Formula, Symmetry, Theory, Remark, Result
Ti8O2N3, C2/m, DFT (r2SCAN), elastically unstable, D_calc 5.10 g/cc
C9H11N3O2S, P-1, hybrid DFT (HSE06), -, computed minimum vertical gap between the valence and conduction bands 3.31 eV; computed band gap in the presence of spin-orbit coupling 3.27 eV
C32H22Cl2N2O4Pd, P-1, hybrid DFT (HSE06), -, computed band gap 2.9 eV
La3FeGe2 (lanthanum iron germanide), Pnma, DFT (r2SCAN), -, Fe–Ge nearest-neighbor distance 2.54 angstrom; La–Fe nearest-neighbor distance 3.04 angstrom; La–Ge nearest-neighbor distance 3.12 angstrom
Ce6CrSi2S14, P1, DFT (r2SCAN), -, m_e* (DOS) 5.6 m_e; effective density of states for electrons at T = 300 K 3.3e+20 per cm³; CB1–CB2 separation within the CBM spin channel 0.01 eV; energy offset to the CBM of the other spin channel 0.31 eV; hole eff. mass 8.9 m_e; DOS effective mass m*_DOS (holes) 3.4 m_e
La6Ti2O5S8, P2_1/m, r2SCAN shifted to the HSE06 gap, -, "refractive index for 589 nm light polarised parallel to the b-axis 2.63; real part of the refractive index at 589 nm with the electric field 22° off the a axis 2.65; refractive index (589 nm, 15° from c) 2.71"
SnGeSiO6, P312, DFT (r2SCAN), -, hole effective mass in the ab plane 13 m_e; hole effective mass along c 1.4 m_e
Ta2Ru5Rh intermetallic, Pbam, DFT (r2SCAN), -, reflectance at a wavelength of 450 nm 64 %; reflectance at a wavelength of 550 nm 52 %; reflectance at a wavelength of 633 nm 57 %; reflectance at a wavelength of 650 nm 58 %